* α-Al2O3 in R-3c, vacancy of Al, charge +3, spin 2, about C1 symmetry, nucleus: O with 4 Al at 1.87 to 1.99 Å, 2.31 Å from the atom with the most spin: HSE06 (remark: a lower, rearranged state exists; the state is in doubt; the ground state is unsure) isotropic ¹⁷O hyperfine coupling a -6.95 MHz, axial ¹⁷O hyperfine coupling b (A∥ = a + 2b) -5.93 MHz, quadrupole coupling eQVzz/h of ¹⁷O 3.08 MHz, field-gradient asymmetry η 0.73, net spin on the atom (in its Voronoi cell) 0.135 electrons, net s spin on the atom (in its PAW sphere) 0.004 electrons
* A-lanthanum oxide, oxygen divacancy (Vac_O–Vac_O), charge -3, spin 3/2, on the O site with 4 La at a mean 2.39 Å and the O site with 4 La at a mean 2.39 Å, about C2h symmetry, nucleus: O with 4 La at 2.35 to 2.45 Å, 4.59 Å from the atom with the most spin, mean of 2 alike: DD-PBE0 on HSE06 geometries (remark: the ground state is unsure) isotropic ¹⁷O hyperfine coupling a -0.73 MHz, axial ¹⁷O hyperfine coupling b (A∥ = a + 2b) -0.85 MHz, net spin on the atom (in its Voronoi cell) 0.041 electrons